Crystal & Space group & Functional & Result \\
\hline
Ni4SnZn & C2/m, no. 12 & r2SCAN & electrons per atom (filled shells, Sn 5p) 3.2; band centre from the Fermi level (filled shells, Sn 5p) -4.55 eV \\
MnO8Se2Tl & C2/m, no. 12 & r2SCAN & electrons per atom (filled shells, Tl 6s) 2.0; band centre from the valence band top (filled shells, Tl 6s) -2.74 eV; electrons per atom (filled shells, Tl 6p) 0.4; band centre from the valence band top (filled shells, Tl 6p) -3.66 eV; electrons per atom (filled shells, Mn 3d) 4.9; band centre from the valence band top (filled shells, Mn 3d) -3.08 eV \\
ScZnAl2 & Ama2 & r2SCAN & electrons per atom (filled shells, Sc 3d) 2.2; band centre from the Fermi level (filled shells, Sc 3d) -1.88 eV; electrons per atom (filled shells, Zn 3d) 9.9; band centre from the Fermi level (filled shells, Zn 3d) -7.54 eV; electrons per atom (filled shells, Al 3p) 2.5; band centre from the Fermi level (filled shells, Al 3p) -3.45 eV \\
HgRb2SeTe & P21/m, no. 11 & r2SCAN+rVV10 & electrons per atom (filled shells, Rb 4p) 6.0; band centre from the valence band top (filled shells, Rb 4p) -10.96 eV; electrons per atom (filled shells, Hg 5d) 9.9; band centre from the valence band top (filled shells, Hg 5d) -6.88 eV; electrons per atom (filled shells, Te 5s) 1.9; band centre from the valence band top (filled shells, Te 5s) -10.63 eV \\
GeS3Te3Y8 & R-3m, no. 166 & r2SCAN+rVV10 & electrons per atom (filled shells, Te 5s) 1.6; band centre from the Fermi level (filled shells, Te 5s) -12.51 eV; electrons per atom (filled shells, Te 5p) 4.5; band centre from the Fermi level (filled shells, Te 5p) -4.12 eV; electrons per atom (filled shells, S 3p) 4.6; band centre from the Fermi level (filled shells, S 3p) -5.49 eV \\
CsNbO6W & Imma, no. 74 & r2SCAN & electrons per atom (filled shells, O 2p) 4.9; band centre from the valence band top (filled shells, O 2p) -2.16 eV \\
Au6GaSn2 & C2/m, no. 12 & r2SCAN & electrons per atom (filled shells, Au 5d) 9.7; band centre from the Fermi level (filled shells, Au 5d) -4.68 eV; electrons per atom (filled shells, Ga 4s) 1.4; band centre from the Fermi level (filled shells, Ga 4s) -6.97 eV; electrons per atom (filled shells, Ga 4p) 2.4; band centre from the Fermi level (filled shells, Ga 4p) -4.22 eV \\
Au8BaSn3Sr2 & C2/m, no. 12 & r2SCAN & electrons per atom (filled shells, Ba 5p) 6.0; band centre from the Fermi level (filled shells, Ba 5p) -13.77 eV; electrons per atom (filled shells, Au 5d) 9.7; band centre from the Fermi level (filled shells, Au 5d) -4.57 eV; electrons per atom (filled shells, Sn 5s) 1.7; band centre from the Fermi level (filled shells, Sn 5s) -7.46 eV \\
Br6GeNa2Sn & R3, no. 146 & r2SCAN+rVV10 & electrons per atom (filled shells, Sn 5s) 1.9; band centre from the valence band top (filled shells, Sn 5s) -5.11 eV; electrons per atom (filled shells, Sn 5p) 1.5; electrons per atom (filled shells, Ge 4s) 1.9; band centre from the valence band top (filled shells, Ge 4s) -6.42 eV; electrons per atom (filled shells, Ge 4p) 1.7 \\
AlLa2N3 & C2/c, no. 15 & r2SCAN & electrons per atom (filled shells, N 2p) 4.2; band centre from the valence band top (filled shells, N 2p) -1.54 eV \\
PdPtScSn & F-43m, no. 216 & r2SCAN & electrons per atom (filled shells, Sn 5s) 1.4; band centre from the Fermi level (filled shells, Sn 5s) -8.41 eV; electrons per atom (filled shells, Sn 5p) 3.0; band centre from the Fermi level (filled shells, Sn 5p) -3.91 eV \\
AsLa3Te2 & C2/m, no. 12 & r2SCAN+rVV10 & electrons per atom (filled shells, La 5d) 2.1; electrons per atom (filled shells, La 4f) 0.2; band centre from the Fermi level (filled shells, La 4f) -2.21 eV; electrons per atom (filled shells, As 4s) 1.5; band centre from the Fermi level (filled shells, As 4s) -10.69 eV; electrons per atom (filled shells, As 4p) 3.7 \\